amorphous ZrF4, ligand transfer F* + SiCl2(CH3)2 → Cl* + SiFCl(CH3)2, which hands Cl to a top Zr atom (originally bonded to 6 F), 1.39 nm² cell by RPBE//r2SCAN+rVV10 (remark: r2SCAN+rVV10 missed its lab check on barriers; one site of one small amorphous model) => activation barrier relative to the adsorbed state 0.57 eV, transition-state energy relative to the separated reactants 1.05 eV, ETS − E_products(ads) 0.69 eV, overall activation energy with desorption included, taken as the largest climb from any state to a later one 1.05 eV
clean (001) surface of Si0.25Ge0.75, 2×1-reconstructed, band of the antisymmetric B-H stretch of BH2 bonded to Si (one mode per cell) at the reacting site after the step BH3(g) → BH2* + H* (at the two atoms of one dimer (bare Si and bare Si)), cell area 2.5 nm² by rev-vdW-DF2 (remark: the product may have lower forms) => bond length averaged over the stretching bonds 1.202 angstrom